Computed values

When Mg2LaZn4 (#139) is calculated with HSE (remark: doubtful: it includes the strain energy of another functional's geometry), the energy of formation is -0.24 eV/atom.

When Fe substituting for Pd in PdIn (Pm-3m) (1 in 16) is calculated with DFT-LDA (remark: doubtful), the net spin moment of the cell is 1.855 μB.

We ran HSEsol on Ga_Sn in La6SnBi (#123) (1 in 4) and found that its density of states within about 0.4 eV of the Fermi level is 1.031 states/eV per atom.

When Y2SiSe(10-10) (#166) (4.7 Å film) is calculated with r²SCAN+D3(BJ), the surface energy is 1.36 J/m2.

When a neutral Ni vacancy in Mo7Ni (Im-3m) (32-atom cell, Mo-rich) is calculated with optB86b-vdW (remark: doubtful: it includes the strain energy of another functional's geometry), the defect formation energy is 3.08 eV.

When a sheet of SnPO3F (P21/c) (1 layer) is calculated with r²SCAN (remark: doubtful: it includes the strain energy of another functional's geometry), the energy of formation is -2.22 eV/atom.

We ran BEEF-vdW on Fe3Pt5Ni2 (#10) and found that its energy of formation is -0.20 eV/atom.

When Ag_Pd in Au2PdSn (#119) (1 in 8) is calculated with r²SCAN+SOC (remark: doubtful: it includes the strain energy of another functional's geometry), the substitution energy is 0.58 eV.

We ran GGA-PBEsol on SrMg2P2(11-20) (#164) (12.8 Å film) and found that its electron affinity is 2.72 eV.

We ran GGA-PBEsol on Cl_Te in Sc10Sb3Te3 (#189) (1 in 6) and found that its substitution energy is 0.95 eV.

We ran DFT-LDA on Sn4Sb3Te (#65) and found that its density of states within about 0.4 eV of the Fermi level is 0.458 states/eV per atom.

When a 2D form of RhPoBr (#12) (2 layers) is calculated with BEEF-vdW, the ionization energy is 5.26 eV.